{"formula": "TaC", "sg": "I4/mmm, tetragonal", "xc": "DFT (r2SCAN)", "near-Fermi-level density of states (DOS, window half-width ≈ 0.4 eV) [states/eV per atom]": 0.305}
{"formula": "LiCaCu₄", "sg": "Cmmm, orthorhombic", "case": "biaxial ε∥ = +0.5% in (100) ∥ {11-20}_hex of the parent lattice", "xc": "DFT (PBEsol)", "near-Fermi-level density of states (DOS, window half-width ≈ 0.4 eV) [states/eV per atom]": 0.393}
{"formula": "HfNbV₂O₈", "sg": "Pmmm, orthorhombic", "xc": "DFT-LDA", "near-Fermi-level density of states (DOS, window half-width ≈ 0.4 eV) [states/eV per atom]": 0.545, "DOS spin polarization near EF [%]": 82.20, "maximum site-projected spin moment [μ_B]": 1.152}
{"formula": "NbSi₂C₃", "sg": "P3m1, trigonal", "case": "N-on-C substitution (next to 1 Nb and 3 Si), 1 of 12 replaced", "xc": "RPBE", "near-Fermi-level density of states (DOS, window half-width ≈ 0.4 eV) [states/eV per atom]": 0.362}
{"formula": "MnFe2Pd3Ni6", "sg": "Pm", "xc": "optB88-vdW", "near-Fermi-level density of states (DOS, window half-width ≈ 0.4 eV) [states/eV per atom]": 0.834, "DOS spin polarization near EF [%]": -42.65, "maximum site-projected spin moment [μ_B]": 3.500}
{"formula": "β-Nb₂N", "case": "W-on-Nb substitution, 1 of 18 replaced", "xc": "DFT (PBEsol)", "near-Fermi-level density of states (DOS, window half-width ≈ 0.4 eV) [states/eV per atom]": 0.450}
{"formula": "Ti₃Ta₃Al₂C₄", "sg": "P3m1, trigonal", "case": "Ag-on-Ti substitution (site 3 of 3), x_Ag = 8.33%", "xc": "DFT (r2SCAN)", "near-Fermi-level density of states (DOS, window half-width ≈ 0.4 eV) [states/eV per atom]": 0.336}
{"formula": "IrCoCu₂Al₄", "sg": "Cmm2, orthorhombic", "case": "neutral Ir monovacancy, calculated in a cell of 32 atoms", "xc": "DFT (PBEsol)", "remark": "doubtful: the average over energy may be far from the value at the Fermi level itself, and can even change the other way", "near-Fermi-level density of states (DOS, window half-width ≈ 0.4 eV) [states/eV per atom]": 0.201}
{"formula": "Fe₃PdPt₃Ni₅", "sg": "Pmmm, orthorhombic", "case": "Cu-on-Ni substitution (site 1 of 3), x_Cu = 20%", "xc": "DFT (PBE)", "near-Fermi-level density of states (DOS, window half-width ≈ 0.4 eV) [states/eV per atom]": 0.941, "DOS spin polarization near EF [%]": -51.98, "total magnetic moment per cell [μ_B]": 12.9, "maximum site-projected spin moment [μ_B]": 3.056}
{"formula": "TaTi₃Si₄", "sg": "Pmmm, orthorhombic", "case": "neutral antisite Ti on the Ta sublattice, calculated in a cell of 32 atoms", "xc": "LAK", "near-Fermi-level density of states (DOS, window half-width ≈ 0.4 eV) [states/eV per atom]": 0.525}
{"formula": "PdCd₃", "sg": "Pm3̄m, cubic", "case": "neutral native Pd interstitial, calculated in a cell of 32 atoms", "xc": "DFT (r2SCAN)", "near-Fermi-level density of states (DOS, window half-width ≈ 0.4 eV) [states/eV per atom]": 0.303}
{"formula": "Ti₄Al₂CN", "sg": "P3̄m1, trigonal", "xc": "DFT-LDA", "near-Fermi-level density of states (DOS, window half-width ≈ 0.4 eV) [states/eV per atom]": 0.437}